HISS run on fluorine substituting for oxygen in amorphous indium zinc oxide with In:Zn = 2:1, at an O site originally bonded to Zn at 1.96 Å, Zn at 2.04 Å, In at 2.13 Å, In at 2.20 Å (remark: a learned potential made the glass; not checked against measurements; one site in one model) finished: Fermi level, counted upwards from the conduction band minimum, at which the ion takes two electrons and parts into a neutral O vacancy and a distant ion (charge +1) = 0.56 eV